First-principles data

NaAc(SO4)2 (space group P-1) was studied in r2SCAN shifted to the HSE06 gap, where its long-wavelength refractive index equals 1.65, its electronic dielectric constant equals 2.72, its real refractive index (589 nm) equals 1.66, its birefringence Δn at long wavelengths equals 0.034, its birefringence Δn at 589 nm equals 0.036 and its reciprocal dispersive power equals 79.
Within r2SCAN shifted to the HSE06 gap, SrPdWO<sub>6</sub> (space group P312) is found to have a threshold energy for direct absorption of 1 per micrometer of 3.32 eV, a calculated absorption onset relative to the band gap of 0.14 eV, a threshold energy for direct absorption of 10 per micrometer of 3.54 eV, a direct absorption coefficient at 589 nm of 0.00 per μm and an ideal solar conversion efficiency of a 0.5 micron thick PV cell without phonon-assisted absorption of 2.1 %.
K2TlHgBr5 (space group Cmc21) was studied in r2SCAN+rVV10, where its enthalpy of formation equals -1.21 eV per atom.
Within r2SCAN meta-GGA, SrSc<sub>5</sub>In<sub>3</sub> (space group P6<sub>3</sub>/mcm) is found to have a principal EFG component V<sub>zz</sub> at the Sr site of 5.11 ×10²¹ V/m², a Sr quadrupolar asymmetry parameter η<sub>Q</sub> of 0.00, a size of the Sr NMR quadrupolar coupling C<sub>Q</sub> of 37.7 MHz, a frequency of the uppermost Sr NQR line of 6.28 MHz, a principal EFG component V<sub>zz</sub> at the In site of -5.80 ×10²¹ V/m² and an In quadrupolar asymmetry parameter η<sub>Q</sub> of 0.59.
Sr<sub>2</sub>LaIrO<sub>6</sub> (space group C2/m) was studied in r2SCAN meta-GGA, where its shortest Ir–O distance equals 1.93 Å, its shortest La–O distance equals 2.34 Å and its shortest Sr–O distance equals 2.55 Å.
Within r2SCAN meta-GGA, SrAgZn2Sn (space group Imm2) is found to have a CIE L* of 79, a CIELAB red-green coordinate a* of -2, a b* (CIELAB color) of 1 and a CIELAB chroma C* of 2.
Within r2SCAN+rVV10, Ba3LaTe4 (space group Cmmm) (remark: metallic, and in good metals electrons carry most of the heat) is found to have a K/μ of 1.81, a P-wave velocity V<sub>P</sub> of 3.49 km s⁻¹, a transverse acoustic velocity of 1.97 km s⁻¹, a v<sub>m</sub> of 2.19 km s⁻¹, a Θ<sub>D</sub> of 190 K and a minimum lattice thermal conductivity κ<sub>min</sub> of 0.35 W/mK.
Within r2SCAN meta-GGA, Pt<sub>6</sub>Cu<sub>5</sub>P (space group C2/m) is found to have a shortest Pt–P distance of 2.46 Å, a nearest-neighbour spacing d(Cu–Cu) of 2.48 Å and a shortest Pt–Cu distance of 2.51 Å.